First-principles data

Calculations on HgF2 (space group #164) with rev-vdW-DF2 yield a net magnetization of 0.00 μB/atom.
Calculations on CaMg2Al20 (space group #129) (compare: mixture) with LDA yield a theoretical LDA band gap of 0.00 eV.
With PBEsol Born-Oppenheimer dynamics, we obtain for Tl displaced from its lattice site in GaSb at −1% strain an Ed of 7.21 eV.
With r2SCAN+rVV10, we obtain for alpha-SrCN2 (space group #62) a density ρ of 3.23 g/cm3, a decomposition energy ΔEd (compound minus competing phases) of -395 meV per atom and a cohesive energy of the solid of 5.83 eV/atom.
With r2SCAN+rVV10, against HSE06's band edges, we obtain for Sb on Te's site in KErTe2 (space group R-3m) (remark: 4f levels left out) a deepest defect level measured from the nearest band edge of 0.57 eV and a dopant acceptor level above the valence band maximum of 0.57 eV.
Calculations on Si: silicon with 5 H added, structure 99ad14 with PBEsol yield a net change in energy since the start of 0.05 eV.
With HSE06, we obtain for Cs4CdZnO4 (space group #18) a theoretical band-gap energy of 3.21 eV.
With LDA, we obtain for NbC/AlN (11 ML)/GaN at +0% strain with In in plane 5 of the channel (remark: planes in order from the GaN) a sheet concentration Ns of 21.0 10¹²/cm², a mean value of the barrier height of 2.13 eV, a minimum buckling height of the nitride planes of 0.55 Å, a depth of the two-dimensional electron gas of 9.49 Å and an energy spacing of the quantised sub-bands of 0.862 eV.
With r2SCAN, we obtain for U2N2BrCl (space group #99) an E_f of -1.94 eV/atom.
With PBEsol, we obtain for SiC: 4H-SiC with 1 C, 1 N and 1 O added, and 2 Si removed, structure de695f a net change in energy since the start of 0.86 eV.
Calculations on RbYZnTe3 (space group Cmcm) with HSE06 yield a theoretical band-gap energy of 2.11 eV.
Calculations on Cs2SnO2 (space group #14) with r2SCAN+rVV10 yield an E_f of -1.56 eV/atom.